dissociation of adsorbed HCOOH into adsorbed HCOO and H on I-precovered Mo(321) (5.4 I atoms per nm²), cell cross-section 1.11 nm^2 by harmonic transition-state theory on RPBE//rev-vdW-DF2 (remark: the layer rearranges into a higher form than its reference, and a lower one may exist; the reactant is unbound in this method, so this means little) => log10 k_fwd (s⁻¹) at 200 °C 13.0, log10 k_fwd (s⁻¹) at 300 °C 13.1, log10 k_fwd (s⁻¹) at 400 °C 13.1
a regular Ge-Ge bond near the interface of nitrided GeO2 on Ge(001), 1.1 Å into the Ge from interface 2, at a site bonded to 3 Ge + 1 N by r²SCAN (remark: one site in one model; its rebonding leaves an atom further out short of a bond; the same calculation in HSE06 missed its lab check) => effective electron correlation energy, U_eff, of the defect in charge state +1 -1.24 eV
AlH₃(N(CH₃)₃) on the Al-covered Rh(111) surface (11.9 Al nm⁻²), cell cross-section 1.01 nm^2 by r2SCAN+rVV10//rev-vdW-DF2 (remark: the same calculation in rev-vdW-DF2 missed its lab check on clean surfaces; the search may have missed a lower arrangement of the layer; the slab's lower magnetic state isn't used) => energy of adsorption (negative = exothermic) -2.11 eV
gas-phase dissociation Pd(NH2)(acac) → Pd(acac) + NH2, acac: acetylacetonato by r2SCAN-D4//ωB97X-D3(BJ) (remark: not checked against measurements) => D_0 2.35 eV